{"formula": "Hf6Te3Se", "sg": "Amm2", "xc": "r²SCAN+D3(BJ)", "computed band gap [eV]": 0.0}